1. orthorhombic NaBi3O4Br2 [Cmcm, No. 63]: the study of doping limits (r2SCAN, against HSE06's band edges) p-type doping limit above the valence-band top 1.43 eV, n-type doping limit below the conduction-band bottom 0.31 eV
2. orthorhombic CaGd2Ni2Sn7 [Cmmm, No. 65]: r2SCAN computed band gap 0.00 eV